Calculated properties

Compound & Symmetry & Functional & Cell volume per atom [Å3/atom] \\
\hline
LaHf2TaC2N2 & R-3m & DFT (r2SCAN) & 12.9 \\